{"compound": "La2O3(0001) (hexagonal, hydroxylated, 10.0 OH/nm²)", "system": "C atom (in C2H3O2; bonded to 2 O and C) of reacted acetic acid (split into C2H3O2 (on La) and H (on O)), coverage = 0.83/nm2", "method": "HSE06 ΔSCF on r2SCAN+rVV10 geometries", "remark": "its lab check passed, but had no case like this; one of several forms of this termination; the surface is metastable, as it has a lower form; other products may be lower; a little less sure, as it converged slowly", "core-level C 1s binding energy (from the vacuum level of the adsorbate-free surface, calibrated to one measured line) [eV]": 292.63}